DFT (LDA) gives AlB$_{3}$N$_{4}$ [Amm2] (external pressure of 1 GPa) an electron effective mass of 0.79 m_0.
DFT-r2SCAN predicts that Ge$_{5}$Si$_{9}$ [C2] (under biaxial strain of +1.6% in the (001) plane) has an electron effective mass of 0.27 m_0.
DFT-PBE gives tantalum pentoxide [Cmmm] (under biaxial strain of -1.5% in the (001) plane) (remark: doubtful) an electron effective mass of 0.41 m_0.
DFT (LDA) gives ordered Ga$_{0.75}$Al$_{0.25}$N [Pm] ([010] axis strained uniaxially by +2.4%) an electron effective mass of 0.21 m_0.